Simulation summary

Compound; Space group; Functional; V/N [Å³/atom]
Cu2GaY6; Immm, orthorhombic; DFT-r2SCAN; 25.8